Mo (Im-3m), dissolved Ir; PBEsol on r2SCAN geometries (remark: the same calculation in r2SCAN missed its lab check on differences between solutes); equilibrium activation energy of diffusion by vacancies, from its most stable site: 3.59 eV